{"formula": "OsAl", "sg": "Pm-3m", "case": "free-standing 0.45 nm thick (100) film, 3 atomic layers, both faces Al-terminated", "xc": "r²SCAN", "remark": "this method missed its lab check on elements' work functions; the relaxation wasn't fully converged; magnetic here, unlike the bulk, perhaps spuriously", "electron work function [eV]": 3.81}
{"formula": "tetragonal W2N", "sg": "I41/amd", "case": "unsupported (001) film with a thickness of 0.79 nm, made, atomic layers: 12, termination: W on N (both surfaces), as-cut outer layer spacing: 0.14 Å", "xc": "RPBE on rescaled r2SCAN geometries", "remark": "this method missed its lab check on elements' work functions", "electron work function [eV]": 3.70}
{"formula": "hexagonal Ti", "sg": "P63/mmc", "case": "unsupported (10-11) film with a thickness of 1.78 nm, made, slab of 16 atomic layers cleaved to leave Ti 0.37 Å above the underlying plane on each face", "xc": "RPBE on rescaled r2SCAN geometries", "remark": "this method missed its lab check on elements' work functions", "electron work function [eV]": 3.91}
{"formula": "orthorhombic Ni2Si", "sg": "Pnma", "case": "unsupported (100) film with a thickness of 0.74 nm, made, 18-layer slab, Ni-terminated on both sides, outermost Ni–Ni interlayer spacing 0.63 Å before relaxation", "xc": "PBEsol on rescaled r2SCAN geometries", "remark": "this method missed its lab check on elements' work functions", "electron work function [eV]": 4.76}
{"formula": "adsorbed layer of N atoms on Rh(100)", "case": "A = 1.16 nm²", "xc": "rev-vdW-DF2", "work function at an adsorbate density of 0.9 nm⁻² [eV]": 5.42, "layer-averaged Bader charge of the adsorbates at a surface density of 0.9 nm⁻² [e]": -0.78, "work function at an adsorbate density of 3.4 nm⁻² [eV]": 5.54, "layer-averaged Bader charge of the adsorbates at a surface density of 3.4 nm⁻² [e]": -0.79, "work function at an adsorbate density of 5.2 nm⁻² [eV]": 5.59, "layer-averaged Bader charge of the adsorbates at a surface density of 5.2 nm⁻² [e]": -0.80}
{"formula": "tetragonal Ru2Al3", "sg": "I4/mmm", "case": "unsupported (110) film with a thickness of 0.87 nm, made, 4-layer slab", "xc": "PBEsol on rescaled r2SCAN geometries", "remark": "this method missed its lab check on elements' work functions", "electron work function [eV]": 4.66}
{"formula": "initially unpassivated aluminum (100) surface with sulfur adsorbed to an areal density of 18.9 atoms/nm²", "case": "cell area 1.27 nm²", "xc": "r2SCAN+rVV10", "remark": "a rebuilt layer, which a real surface needn't reach; this method missed its lab check on level shifts", "E_vac − E_F [eV]": 4.71, "ΔWF vs. unmodified surface [eV]": 0.29}
{"formula": "cubic ScAl", "sg": "Pm-3m", "case": "unsupported (111) film with a thickness of 0.49 nm, made, 5 atomic layers, symmetric Al termination", "xc": "PBEsol on rescaled r2SCAN geometries", "remark": "this method missed its lab check on elements' work functions; partly reconstructed from the ideal cut", "electron work function [eV]": 3.44}
{"formula": "initially unpassivated gold (111) surface with oxygen adsorbed to an areal density of 13.7 atoms/nm²", "case": "cell area 0.87 nm²", "xc": "rev-vdW-DF2//r2SCAN+rVV10", "remark": "a rebuilt layer, which a real surface needn't reach; r2SCAN+rVV10 missed its lab check on level shifts", "E_vac − E_F [eV]": 6.35, "ΔWF vs. unmodified surface [eV]": 0.90}
{"formula": "Cl adlayer on the Al-terminated Ni2Al3(10-11) surface", "case": "A = 1.21 nm²", "xc": "rev-vdW-DF2", "work function at an adsorbate density of 8.3 nm⁻² [eV]": 5.45, "layer-averaged Bader charge of the adsorbates at a surface density of 8.3 nm⁻² [e]": -0.81, "work function at an adsorbate density of 9.9 nm⁻² [eV]": 5.21, "layer-averaged Bader charge of the adsorbates at a surface density of 9.9 nm⁻² [e]": -0.82, "work function at an adsorbate density of 10.8 nm⁻² [eV]": 5.68, "layer-averaged Bader charge of the adsorbates at a surface density of 10.8 nm⁻² [e]": -0.80}
{"formula": "AuAl2", "sg": "Fm-3m", "case": "free-standing 0.8 nm thick (100) film, 5 atomic layers, both faces Al-terminated", "xc": "r²SCAN", "remark": "this method missed its lab check on elements' work functions", "electron work function [eV]": 4.31}
{"formula": "hexagonal Co", "sg": "P63/mmc", "case": "unsupported (0001) film with a thickness of 2.38 nm, made, 12-layer slab", "xc": "RPBE on rescaled PBEsol geometries", "remark": "this method missed its lab check on elements' work functions", "electron work function [eV]": 4.73}
{"formula": "adsorbate layer of CO on NiAl(100) with Al termination", "case": "A = 1.0 nm²", "xc": "rev-vdW-DF2", "work function at an adsorbate density of 1.0 nm⁻² [eV]": 4.33, "layer-averaged Bader charge of the adsorbates at a surface density of 1.0 nm⁻² [e]": -2.64, "work function at an adsorbate density of 3.0 nm⁻² [eV]": 4.60, "layer-averaged Bader charge of the adsorbates at a surface density of 3.0 nm⁻² [e]": -2.58, "work function at an adsorbate density of 4.0 nm⁻² [eV]": 4.81, "layer-averaged Bader charge of the adsorbates at a surface density of 4.0 nm⁻² [e]": -2.56}
{"formula": "tetragonal NbP", "sg": "I41md", "case": "unsupported (112) film with a thickness of 1.09 nm, made, 10 atomic layers thick, inequivalent surfaces, Nb-terminated top covered by an ordered fluorine overlayer at 3.4 atoms nm⁻²", "xc": "RPBE on rescaled r2SCAN geometries", "remark": "this method missed its lab check on elements' work functions", "WF (avg. of top and bottom faces) [eV]": 4.30}
{"formula": "orthorhombic TiSi2", "sg": "Fddd", "case": "free-standing [100] NW (diameter 1.57 nm), a < b < c setting, 66 atoms per wire unit cell, composition Ti22Si44", "xc": "r²SCAN", "remark": "this method missed its lab check on elements' work functions; partly reconstructed from the ideal cut", "electron work function [eV]": 4.31}
{"formula": "HfN(100) at zero adsorbate coverage", "case": "cell area 0.81 nm²", "xc": "r2SCAN+rVV10", "E_vac − E_F [eV]": 2.45}
{"formula": "cubic RhAl", "sg": "Pm-3m", "case": "unsupported (111) film with a thickness of 0.43 nm, made, 5 atomic layers, symmetric Al termination", "xc": "PBEsol on rescaled r2SCAN geometries", "remark": "this method missed its lab check on elements' work functions", "electron work function [eV]": 4.59}
{"formula": "an adlayer of atomic P on Al/Cu-terminated θ-CuAl2(101)", "case": "1.41 nm² cell", "xc": "rev-vdW-DF2", "remark": "the surface itself rearranges; at best metastable in rev-vdW-DF2; may be far too high, as forms that rebuild the surface were set aside", "work function at an adsorbate density of 14.9 nm⁻² [eV]": 4.99, "layer-averaged Bader charge of the adsorbates at a surface density of 14.9 nm⁻² [e]": -0.81}
{"formula": "Os", "sg": "P63/mmc", "case": "free-standing 0.65 nm thick (0001) film, 3 atomic layers, with 7.7 H atoms/nm² adsorbed in an ordered layer on the top face", "xc": "RPBE on rescaled r2SCAN geometries", "remark": "this method missed its lab check on elements' work functions", "WF (avg. of top and bottom faces) [eV]": 5.02}
{"formula": "trigonal Cu2Al3", "sg": "P-3m1", "case": "free-standing [0001] NW (diameter 1.09 nm), 32 atoms per unit cell, composition Al19Cu13", "xc": "RPBE on rescaled r2SCAN geometries", "remark": "this method missed its lab check on elements' work functions", "electron work function [eV]": 4.32}
{"formula": "Re", "sg": "P63/mmc", "case": "free-standing 0.74 nm diameter [2-1-10] nanowire, 8 atoms per repeat", "xc": "RPBE on rescaled r2SCAN geometries", "remark": "this method missed its lab check on elements' work functions; partly reconstructed from the ideal cut", "electron work function [eV]": 4.48}